formula & space group & method & remark & result \\
\hline
tetragonal Mn₂YGeSi & I4mm & HSE & doubtful & lowest optical phonon at the zone centre (negative if imaginary) 142.4 cm⁻¹ \\
rhombohedral LaTlTe₂ & R3m & PET-MAD-S 1.6 (machine-learned potential) & - & lowest optical phonon at the zone centre (negative if imaginary) 35.16 cm⁻¹; mean lattice thermal conductivity at 300 K 0.447 W/(m K); lattice thermal conductivity across the c axis at 300 K 0.530 W/(m K); lattice thermal conductivity along the c axis at 300 K 0.280 W/(m K); mean lattice thermal conductivity at 300 K with a single isotope of each element 0.447 W/(m K) \\
orthorhombic Ga₂SSe₂ & Imm2 & PET-OMat-S (machine-learned potential) & - & lowest optical phonon at the zone centre (negative if imaginary) 83.06 cm⁻¹; mean lattice thermal conductivity at 300 K 7.451 W/(m K); mean lattice thermal conductivity at 300 K with a single isotope of each element 7.626 W/(m K) \\
MgZn3Se3Te & R3m & r²SCAN & - & lowest optical phonon at the zone centre (negative if imaginary) 35.33 cm⁻¹ \\